* UFe5Si3 (P4/mmm): r2SCAN magnetisation 0.80 T, spin polarisation at Fermi level -29 %